{"compound": "the reactant complex of the gas-phase protolysis Ta(N(CH3)2)5 + H2O2 → Ta(N(CH3)2)4(OOH) + HN(CH3)2", "system": "singlet", "method": "ωB97X-D3(BJ)", "r_Ta–N (bond cleaved in the reaction) [Å]": 2.13, "Mayer bond order for the tantalum–nitrogen bond that undergoes cleavage in the reaction": 0.81, "r_H–O (bond cleaved in the reaction) [Å]": 1.01, "Mayer bond order for the hydrogen–oxygen bond that undergoes cleavage in the reaction": 0.85, "separation of the tantalum and oxygen atoms between which the reaction forms a bond [Å]": 2.47, "Ta-O MBO (bond formed on reaction)": 0.38}